Computed values

PBE0 run on hcp Ru (P63/mmc) finished: bulk modulus B0 = 370 GPa; vs measured: bulk modulus = 320.8 GPa (298 K, isothermal)